{"formula": "amorphous In-Ga-Zn oxide (In:Ga:Zn = 2:1:1)", "case": "O atom (bonded to 2 In and 1 Ga at 1.85 to 2.09 Å), defect-free, quenched sample 7", "xc": "DFT (r2SCAN)", "remark": "such values missed their lab check; a learned potential made the glass", "C_Q (e²qQ/h) of ¹⁷O [MHz]": 4.65, "asymmetry parameter η of the electric field gradient tensor": 0.28}
{"formula": "a-InGaZnO4", "case": "O atom (bonded to 2 In, 1 Ga and 1 Zn at 1.96 to 2.23 Å), quenched sample no. 2, free of defects", "xc": "LAK on r2SCAN geometries", "remark": "such values missed their lab check; a learned potential made the glass", "C_Q (e²qQ/h) of ¹⁷O [MHz]": 2.08}
{"formula": "amorphous oxide of In and Zn in the atomic ratio 1:1", "case": "O atom (bonded to 3 In and 1 Zn; 3.98 Å from the defect) at an O vacancy (charge 0; the missing O was bonded to 2 In and 2 Zn; nearest metals Zn at 1.6 Å, In at 2.0 Å, Zn at 2.1 Å, In at 2.3 Å and Zn at 3.4 Å)", "xc": "LAK on r2SCAN geometries", "remark": "such values missed their lab check; a learned potential made the glass; it may ionize in a larger cell", "C_Q (e²qQ/h) of ¹⁷O [MHz]": -2.14}
{"formula": "amorphous In-Ga-Zn oxide (In:Ga:Zn = 4:2:3)", "case": "O atom (bonded to 2 In and 2 Zn at 1.93 to 2.20 Å), defect-free, quenched sample 6", "xc": "DFT (r2SCAN)", "remark": "such values missed their lab check; a learned potential made the glass", "C_Q (e²qQ/h) of ¹⁷O [MHz]": -1.21, "asymmetry parameter η of the electric field gradient tensor": 0.85}
{"formula": "amorphous InGaZnO_x (In/Ga/Zn molar ratio 1/1/4)", "case": "O atom (bonded to 1 Ga and 2 Zn; to 1 Ga and 3 Zn without the defect; 2.69 Å from the defect) at an O vacancy holding one H (charge +1; as H on metal; the missing O was bonded to 1 In, 1 Ga and 2 Zn; nearest metals Ga at 1.9 Å, Zn at 2.0 Å, In at 2.5 Å, Zn at 2.6 Å and Zn at 3.3 Å)", "xc": "DFT (r2SCAN)", "remark": "such values missed their lab check; a learned potential made the glass; the sign means little, as η is near 1", "C_Q (e²qQ/h) of ¹⁷O [MHz]": -1.83, "asymmetry parameter η of the electric field gradient tensor": 0.92}
{"formula": "amorphous Ga2O3", "case": "O atom (bonded to 3 Ga; 2.92 Å from the defect) at interstitial H (charge -1; as H on metal; nearest metals Ga at 1.7 Å, Ga at 1.8 Å, Ga at 2.6 Å, Ga at 3.2 Å and Ga at 3.4 Å)", "xc": "DFT (r2SCAN)", "remark": "such values missed their lab check; a learned potential made the glass; usually not the lowest form at this charge", "C_Q (e²qQ/h) of ¹⁷O [MHz]": 6.51, "asymmetry parameter η of the electric field gradient tensor": 0.26}
{"formula": "amorphous InGaZnO_x (In/Ga/Zn molar ratio 4/1/1)", "case": "O atom (bonded to 2 In and 2 Ga; 3.67 Å from the defect) at an O vacancy (charge 0; the missing O was bonded to 4 In; nearest metals In at 1.6 Å, In at 2.0 Å, In at 2.2 Å, In at 2.6 Å and Ga at 3.7 Å)", "xc": "LAK on r2SCAN geometries", "remark": "such values missed their lab check; a learned potential made the glass; it may ionize in a larger cell; the sign means little, as η is near 1", "C_Q (e²qQ/h) of ¹⁷O [MHz]": -2.73}
{"formula": "amorphous InGaZnO_x (In/Ga/Zn molar ratio 3/1/1)", "case": "O atom (bonded to 3 In; 1.69 Å from the defect) at interstitial H (charge +1; as a hydroxyl; nearest metals In at 2.6 Å, In at 2.6 Å, In at 2.8 Å, In at 2.9 Å and In at 3.1 Å)", "xc": "DFT (r2SCAN)", "remark": "such values missed their lab check; a learned potential made the glass", "C_Q (e²qQ/h) of ¹⁷O [MHz]": 4.05, "asymmetry parameter η of the electric field gradient tensor": 0.83}
{"formula": "amorphous Ga-Zn oxide (Ga:Zn = 1:2)", "case": "O atom (bonded to 3 Zn; 2.55 Å from the defect) at an O vacancy (charge 0; the missing O was bonded to 1 Ga and 3 Zn; nearest metals Zn at 1.5 Å, Ga at 1.7 Å, Zn at 2.0 Å, Zn at 3.1 Å and Zn at 3.2 Å)", "xc": "LAK on r2SCAN geometries", "remark": "such values missed their lab check; a learned potential made the glass", "C_Q (e²qQ/h) of ¹⁷O [MHz]": 4.67}
{"formula": "amorphous In2O3", "case": "O atom (bonded to 4 In; 2.65 Å from the defect) at an O vacancy holding one H (charge +1; as H on metal; the missing O was bonded to 4 In; nearest metals In at 2.0 Å, In at 2.1 Å, In at 2.4 Å, In at 2.4 Å and In at 3.7 Å)", "xc": "LAK on r2SCAN geometries", "remark": "such values missed their lab check; a learned potential made the glass", "C_Q (e²qQ/h) of ¹⁷O [MHz]": 1.28}
{"formula": "amorphous InGaZnO_x (In/Ga/Zn molar ratio 1/1/2)", "case": "O atom (bonded to 1 Ga and 2 Zn; 3.47 Å from the defect) at an O vacancy (charge 0; the missing O was bonded to 1 Ga and 2 Zn; nearest metals Ga at 1.5 Å, Zn at 1.6 Å, Zn at 2.0 Å, Zn at 3.5 Å and Zn at 3.6 Å)", "xc": "DFT (r2SCAN)", "remark": "such values missed their lab check; a learned potential made the glass", "C_Q (e²qQ/h) of ¹⁷O [MHz]": 5.01, "asymmetry parameter η of the electric field gradient tensor": 0.58}
{"formula": "amorphous InGaZnO_x (In/Ga/Zn molar ratio 1/3/2)", "case": "O atom (bonded to 2 In, 1 Ga and 1 Zn; 3.42 Å from the defect) at an O vacancy holding one H (charge -1; as H on metal; the missing O was bonded to 3 Ga; nearest metals Ga at 1.4 Å, In at 2.1 Å, Zn at 2.4 Å, Ga at 3.3 Å and Ga at 3.4 Å)", "xc": "DFT (r2SCAN)", "remark": "such values missed their lab check; a learned potential made the glass; metals trap two of the electrons, and in HSE06 such forms are almost never as stable as charge +1", "C_Q (e²qQ/h) of ¹⁷O [MHz]": -2.02, "asymmetry parameter η of the electric field gradient tensor": 0.68}
{"formula": "amorphous In-Ga-Zn oxide (In:Ga:Zn = 10:1:1)", "case": "O atom (bonded to 4 In at 2.07 to 2.41 Å), defect-free, quenched sample 3", "xc": "DFT (r2SCAN)", "remark": "such values missed their lab check; a learned potential made the glass", "C_Q (e²qQ/h) of ¹⁷O [MHz]": 3.73, "asymmetry parameter η of the electric field gradient tensor": 0.46}
{"formula": "amorphous In-Ga-Zn oxide (In:Ga:Zn = 5:1:6)", "case": "O atom (bonded to 1 In, 1 Ga and 1 Zn; 3.42 Å from the defect) at interstitial H (charge +1; as a hydroxyl; nearest metals Zn at 2.3 Å, In at 2.4 Å, In at 2.5 Å, Zn at 2.6 Å and In at 3.0 Å)", "xc": "LAK on r2SCAN geometries", "remark": "such values missed their lab check; a learned potential made the glass", "C_Q (e²qQ/h) of ¹⁷O [MHz]": 4.54}
{"formula": "amorphous In-Ga oxide (In:Ga = 3:1)", "case": "O atom (bonded to 2 In and 1 Ga at 1.88 to 2.10 Å), defect-free, quenched sample 4", "xc": "DFT (r2SCAN)", "remark": "such values missed their lab check; a learned potential made the glass", "C_Q (e²qQ/h) of ¹⁷O [MHz]": 6.21, "asymmetry parameter η of the electric field gradient tensor": 0.07}
{"formula": "amorphous InGaZnO_x (In/Ga/Zn molar ratio 2/2/1)", "case": "O atom (bonded to 2 In and 1 Ga at 1.86 to 2.19 Å), quenched sample no. 5, free of defects", "xc": "HSE06 on r2SCAN geometries", "remark": "such values missed their lab check; a learned potential made the glass", "C_Q (e²qQ/h) of ¹⁷O [MHz]": 4.88}
{"formula": "amorphous oxide of In and Ga in the atomic ratio 2:1", "case": "O atom (bonded to 3 In at 1.99 to 2.08 Å), quenched sample no. 1, free of defects", "xc": "HSE06 on r2SCAN geometries", "remark": "such values missed their lab check; a learned potential made the glass", "C_Q (e²qQ/h) of ¹⁷O [MHz]": 5.38}
{"formula": "amorphous InGaZnO_x (In/Ga/Zn molar ratio 3/1/2)", "case": "O atom (bonded to 2 In and 1 Zn; 2.77 Å from the defect) at an O vacancy holding one H (charge -1; as H on metal; the missing O was bonded to 3 In and 1 Zn; nearest metals Zn at 1.7 Å, In at 2.1 Å, In at 2.4 Å, In at 2.5 Å and In at 3.5 Å)", "xc": "LAK on r2SCAN geometries", "remark": "such values missed their lab check; a learned potential made the glass; it may ionize in a larger cell; metals trap two of the electrons, and in HSE06 such forms are almost never as stable as charge +1", "C_Q (e²qQ/h) of ¹⁷O [MHz]": 5.32}
{"formula": "amorphous InGaZnO_x (In/Ga/Zn molar ratio 3/2/1)", "case": "O atom (bonded to 3 In; to 3 In and 1 Zn without the defect; 2.42 Å from the defect) at an O vacancy (charge +2; the missing O was bonded to 4 In; nearest metals In at 2.4 Å, In at 2.6 Å, In at 2.6 Å, In at 2.7 Å and Ga at 3.8 Å)", "xc": "HSE06 on r2SCAN geometries", "remark": "such values missed their lab check; a learned potential made the glass", "C_Q (e²qQ/h) of ¹⁷O [MHz]": 5.60}